Calculated properties

DFT (LDA) run on Ga2Al2S2TeSe3 in P1 finished: calculated bandgap = 1.81 eV
hybrid DFT (HSE06) run on RbKCdO2 (110) surface in I4mm, 11.3 Å film finished: EA = 1.78 eV
WC run on YNbN2O in Pmc21 (remark: doubtful) finished: effective mass of electrons = 1.08 m0
hybrid DFT (HSE06) run on Pb6SnS7 in Immm, sulfur-site arsenic (site 4 of 4), 1 in 14 (remark: doubtful: it includes the strain energy of another functional's geometry) finished: energy of substitution = 1.37 eV
DFT (r2SCAN) run on BaAg2HfSe4 (001) surface in I222, 4.2 Å film finished: γ_surf = 0.27 J m⁻²
DFT (r2SCAN) run on CmCl3 in P63/m, (10-10) surface, 19.1 Å film finished: E_vac − E_VBM = 7.96 eV
DFT (PBEsol) run on Cr3Al4 (100) surface in I4/mmm, 6.0 Å film finished: γ_surf = 2.34 J m⁻²
DFT (LDA) run on InGa4Al3Se8 in P3m1, neutral In-on-Ga antisite (site 1 of 4), 64-atom cell finished: calculated widest DOS gap near the Fermi level EF = 0.995 eV, calculated energy of the lowest unoccupied state relative to the highest occupied state = 0.995 eV
DFT (PBEsol) run on tungstenite (WS2) in P63/mmc, tungsten-site barium, 1 in 8 (remark: doubtful: it includes the strain energy of another functional's geometry) finished: energy of substitution = 6.37 eV
DFT (r2SCAN) run on Al6N4PSb in Cm, neutral aluminum vacancy defect (site 1 of 6), 24-atom cell, from the pure elements finished: defect formation enthalpy ΔHf = 2.39 eV
DFT (PBEsol) run on ScRhCuAl in F-43m, rhodium-site nickel, 1 in 8 finished: average DOS within approximately ±0.4 eV of the Fermi level = 0.542 states/eV per atom
hybrid DFT (HSE06) run on ordered WSe0.5Te1.5 in P-3m1, neutral native tellurium interstitial, 48-atom cell (remark: doubtful: the cells may differ in a second way, such as a distortion that only some of them made, so their differences needn't come from the stated change) finished: calculated widest DOS gap near the Fermi level EF = 0.390 eV, calculated energy of the lowest unoccupied state relative to the highest occupied state = 0.390 eV
DFT (r2SCAN) run on C15 ZrCo2, neutral zirconium vacancy defect, 24-atom cell, Co-rich finished: defect formation enthalpy ΔHf = 1.26 eV
DFT (PBEsol) run on In2Al2PSb3 in P1, antimony-site tellurium (site 1 of 3), 1 in 12 finished: energy of substitution = 0.21 eV
r2SCAN+SOC run on Ti2Mo2SeTe7 in P3m1 finished: average DOS within approximately ±0.4 eV of the Fermi level = 0.320 states/eV per atom
PBE0 run on HfZrTi2S8 in P-1 finished: calculated bandgap = 1.76 eV